First-principles data

Fe<sub>3</sub>Co<sub>2</sub>P<sub>6</sub>TeO<sub>24</sub> (P1) was studied in hybrid DFT (HSE06), where its calculated least direct gap equals 2.15 eV and its calculated band gap with spin-orbit coupling equals 1.31 eV.

beta-GaBr<sub>2</sub> was studied in hybrid DFT (HSE06), where its calculated least direct gap equals 4.24 eV and its calculated band gap with spin-orbit coupling equals 4.11 eV.

PdSeF<sub>6</sub> (R-3) was studied in hybrid DFT (HSE06), where its calculated least direct gap equals 2.95 eV.

Within r2SCAN+rVV10, In<sub>2</sub>RbCsBr<sub>8</sub> (I-4) is found to have a calculated least direct gap of 3.39 eV.

C<sub>4</sub>H<sub>6</sub>ClN<sub>3</sub>Zn (P2<sub>1</sub>/c) was studied in r2SCAN+rVV10, where its calculated least direct gap equals 5.07 eV.

Co<sub>2</sub>Ca<sub>3</sub>Si<sub>4</sub>O<sub>14</sub> (Cm) was studied in r2SCAN+U, where its calculated least direct gap equals 1.98 eV.

Within hybrid DFT (HSE06), VLi<sub>2</sub>F<sub>6</sub> (P4<sub>2</sub>/mnm) is found to have a calculated least direct gap of 3.48 eV.

WSnFeO<sub>6</sub> (C2/c) was studied in hybrid DFT (HSE06), where its calculated least direct gap equals 1.91 eV and its calculated band gap with spin-orbit coupling equals 1.84 eV.

Within hybrid DFT (HSE06), ZrCaS<sub>3</sub> (Pnma) is found to have a calculated least direct gap of 2.13 eV and a calculated band gap with spin-orbit coupling of 2.04 eV.

PbSiF6 (R-3m) was studied in hybrid DFT (HSE06), where its calculated least direct gap equals 7.93 eV, its calculated band gap with spin-orbit coupling equals 6.90 eV and its calculated least direct gap with spin-orbit coupling equals 7.13 eV.

Within hybrid DFT (HSE06), Co-Cl boracite (Co<sub>3</sub>B<sub>7</sub>O<sub>13</sub>Cl) (R3c) is found to have a calculated least direct gap of 4.94 eV.

Within GW (G0W0 from HSE06), Hg<sub>3</sub>SeS<sub>2</sub> (Cc) is found to have a calculated least direct gap of 0.24 eV, a quasiparticle weight at valence top of 0.73 and a quasiparticle weight at conduction bottom of 0.76.

CdHgK<sub>2</sub>Br<sub>6</sub> (R3) was studied in hybrid DFT (HSE06), where its calculated least direct gap equals 1.77 eV, its calculated band gap with spin-orbit coupling equals 1.71 eV and its calculated least direct gap with spin-orbit coupling equals 1.71 eV.

Within hybrid DFT (HSE06), Ga<sub>4</sub>HgP<sub>4</sub>Se (R3m) is found to have a calculated least direct gap of 1.64 eV, a calculated band gap with spin-orbit coupling of 1.52 eV and a calculated least direct gap with spin-orbit coupling of 1.52 eV.

InCuCsCl<sub>6</sub> (C2) was studied in hybrid DFT (HSE06), where its calculated least direct gap equals 3.17 eV.

Mo<sub>7</sub>Tl<sub>2</sub>O<sub>22</sub> (C2/c) was studied in hybrid DFT (HSE06), where its calculated least direct gap equals 3.79 eV, its calculated band gap with spin-orbit coupling equals 3.72 eV and its calculated least direct gap with spin-orbit coupling equals 3.78 eV.